First-principles data

formula & space group & method & result \\
\hline
TaNb$_{6}$Co$_{6}$ & R$\bar{3}$m & r²SCAN & elastic constant C33 382.6 GPa; elastic constant C44 87.29 GPa; Poisson's ratio (Hill average) 0.294; longitudinal speed of sound in a polycrystal 6.135 km/s; transverse speed of sound in a polycrystal 3.316 km/s; elastic Debye temperature 456.0 K \\
Cs$_{4}$KH$_{5}$ & R$\bar{3}$m & DFT-LDA & volume 27.0 Å³ per atom \\